Computed values

MgFe4Rh5 in P4/mmm, (110) surface, 4.2 Å film / HSE03 / work function 4.44 eV
orthorhombic MoNiSi (001) surface in Pnma, 10.4 Å thick film / r2SCAN+SOC / surface energy 2.72 J/m2
monoclinic Cu2RhSe4 in P2/m / r2SCAN+D3(BJ) / density of states within about 0.4 eV of the Fermi level 0.419 states/eV per atom
trigonal PtSbSe (11-20) surface in P3m1, 7.8 Å thick film / BEEF-vdW (remark: doubtful: it includes the strain energy of another functional's geometry) / surface energy 0.70 J/m2
GdCu2In in Fm-3m, (110) surface, 4.6 Å film / N12 / work function 2.82 eV
tetragonal TiPt2Al in P4/mmm / EAM (force field) (remark: doubtful: it relaxed to a cell whose proportions differ from the given one's by over 8%) / shear modulus (Hill average) 46.55 GPa / Young's modulus (Hill average) 128.6 GPa / elastic constant C11 256.9 GPa / elastic constant C12 128.8 GPa / elastic constant C13 159.6 GPa / elastic constant C33 214.6 GPa
tetragonal NpAsS (100) surface in P4/nmm, 5.7 Å thick film / DFT (LDA) / surface energy 1.50 J/m2
rhombohedral MgPb3S2Se2 (11-20) surface in R3m, 6.2 Å thick film / DFT-HSE06 / calculated band gap 1.17 eV
orthorhombic Zr3TiO8 in Fmm2, bismuth replacing zirconium (Bi_Zr) (4-fold site), 1 out of 6 / DFT-r2SCAN / lattice constant a 7.327 Å / lattice constant b 7.072 Å / lattice constant c 10.58 Å / mean distance from the doped site to its 4 nearest neighbours 2.180 Å / change in volume per atom 2.936 %
Ti2AlN in P63/mmc, (10-10) surface, 7.7 Å film / DFT-HSE06 / calculated band gap 0.00 eV; vs lab value: bulk Ti2AlN (MAX phase, P63/mmc): band gap = 0 eV (a metal, no gap)
orthorhombic Pd2CuSn in Pmmm, neutral hydrogen at an interstitial site (H_i), relative to the pure elements, supercell of 32 atoms / MACE-MPA-0 (machine-learned potential) / defect formation energy -0.04 eV
trigonal Ti8Si2C3N3 in P-3m1 / r2SCAN+SOC / density of states within about 0.4 eV of the Fermi level 0.309 states/eV per atom